Crystal	Symmetry	Case	Method	Median free path (heat carriers) [nm]	Median speed (heat carriers) [km/s]	Median lifetime (heat carriers) [ps]
Al2Ca5Si2N8	#60	calculated at 300 K	r2SCAN	35	4.5	7.3